Within r²SCAN on HSE06 geometries, the $\mathrm{Ti_{Hf}}$–$\mathrm{Si_{Hf}}$ center in monoclinic HfO$_{2}$ (P2$_{1}$/c) (charge -1, spin 1/2, about C1 symmetry, nucleus: O with 1 Ti at 2.07 Å and 3 Hf at 2.17 to 2.26 Å, 2.07 Å from the atom with the most spin) (remark: the sign means little, as η is near 1) is found to have a quadrupole coupling eQVzz/h of ¹⁷O of 0.74 MHz. La on Al's site next to a vacancy of O in alpha-Al2O3 (R-3c) (charge -1, spin 1/2, about C1 symmetry, nucleus: O with 4 Al at 1.85 to 2.08 Å, 2.95 Å from the atom with the most spin) was studied in r²SCAN on HSE06 geometries, where its quadrupole coupling eQVzz/h of ¹⁷O equals 1.90 MHz and its net spin on the atom (in its Voronoi cell) equals 0.035 electrons. The $\mathrm{Nb_{Zr}}$–$\mathrm{Ga_{Zr}}$ center in monoclinic ZrO$_{2}$ (charge +1, spin 1/2, about C1 symmetry, nucleus: O with 1 Ga at 1.91 Å and 2 Zr at 2.04 to 2.15 Å, 2.74 Å from the atom with the most spin) was studied in r²SCAN on HSE06 geometries (remark: a lower, rearranged state exists), where its quadrupole coupling eQVzz/h of ¹⁷O equals -2.17 MHz and its net spin on the atom (in its Voronoi cell) equals 0.036 electrons.